Calculated properties

HSE06 on r2SCAN geometries gives an O atom (bonded to 2 In and 1 Zn at 2.00 to 2.20 Å) in amorphous In-Ga-Zn oxide (In:Ga:Zn = 5:1:3) (defect-free, quenched sample 6) (remark: such values missed their lab check; a learned potential made the glass) a quadrupole coupling C_Q of ¹⁷O of 3.21 MHz.

r²SCAN gives an O atom (bonded to 2 Ga and 1 Zn; 3.78 Å from the defect) at interstitial H (charge -1; as H on metal; nearest metals Ga at 1.6 Å, Zn at 2.3 Å, Zn at 2.4 Å, Ga at 2.7 Å and Zn at 3.1 Å) in amorphous In-Ga-Zn oxide (In:Ga:Zn = 1:3:2) (remark: such values missed their lab check; a learned potential made the glass; usually not the lowest form at this charge) a quadrupole coupling C_Q of ¹⁷O of 5.32 MHz and a field-gradient asymmetry η of 0.30.

r²SCAN predicts that an O atom (bonded to 2 In and 1 Ga at 1.87 to 2.15 Å) in non-crystalline In–Ga–Zn oxide with [In]:[Ga]:[Zn] = 1:4:1 (defect-free, melt-quenched sample 5) (remark: such values missed their lab check; a learned potential made the glass) has a quadrupole coupling C_Q of ¹⁷O of 6.94 MHz and a field-gradient asymmetry η of 0.33.

r²SCAN predicts that an O atom (bonded to 3 In; 3.17 Å from the defect) at an O vacancy holding one H (charge +1; as H on metal; the missing O was bonded to 3 In and 1 Ga; nearest metals In at 2.0 Å, In at 2.1 Å, Ga at 2.1 Å, In at 2.7 Å and Ga at 3.7 Å) in amorphous In-Ga oxide (In:Ga = 3:1) (remark: such values missed their lab check; a learned potential made the glass) has a quadrupole coupling C_Q of ¹⁷O of 3.65 MHz and a field-gradient asymmetry η of 0.57.

LAK on r2SCAN geometries predicts that an O atom (bonded to 1 In and 3 Zn; 2.97 Å from the defect) at interstitial H (charge -1; as H on metal; nearest metals Zn at 1.6 Å, In at 1.9 Å, Zn at 2.4 Å, Zn at 3.1 Å and Zn at 3.4 Å) in amorphous InZnO_x (In/Zn = 1/3) (remark: such values missed their lab check; a learned potential made the glass; usually not the lowest form at this charge) has a quadrupole coupling C_Q of ¹⁷O of -1.41 MHz.

r²SCAN predicts that an O atom (of a hydroxyl; neighbours Zn at 2.05 Å (which has 4 O), Zn at 2.12 Å (5 O), Zn at 2.13 Å (5 O); H at 0.965 Å; 0.97 Å from the defect) at interstitial H (charge -1; as a hydroxyl; nearest metals Zn at 2.5 Å, Zn at 2.5 Å, In at 2.7 Å, Zn at 2.7 Å and Zn at 2.8 Å) in non-crystalline In–Ga–Zn oxide with [In]:[Ga]:[Zn] = 1:1:4 (remark: such values missed their lab check; a learned potential made the glass; metals trap two of the electrons, and in HSE06 such forms are almost never as stable as charge +1; includes a lasting rearrangement of the glass) has a quadrupole coupling C_Q of ¹⁷O of -7.34 MHz and a field-gradient asymmetry η of 0.34.

r²SCAN predicts that an O atom (bonded to 2 In and 1 Ga; 3.36 Å from the defect) at an O vacancy holding one H (charge +1; as H on metal; the missing O was bonded to 1 In and 2 Ga; nearest metals Ga at 1.7 Å, Ga at 1.8 Å, In at 2.6 Å, Ga at 3.3 Å and In at 3.7 Å) in amorphous In-Ga oxide (In:Ga = 1:5) (remark: such values missed their lab check; a learned potential made the glass) has a quadrupole coupling C_Q of ¹⁷O of 5.36 MHz and a field-gradient asymmetry η of 0.48.

r²SCAN gives an O atom (bonded to 2 In and 1 Ga at 1.84 to 2.13 Å) in non-crystalline In–Ga–Zn oxide with [In]:[Ga]:[Zn] = 1:2:1 (defect-free, melt-quenched sample 6) (remark: such values missed their lab check; a learned potential made the glass) a quadrupole coupling C_Q of ¹⁷O of 5.89 MHz and a field-gradient asymmetry η of 0.24.